First-principles data

intermetallic BaAg2Zn (P4mm, No. 99) / r²SCAN / net magnetic moment μ: 0.0 μ_B/atom
ZnCN2 (I-4m2, No. 119) / r²SCAN / total (electronic + ionic) dielectric constant: 7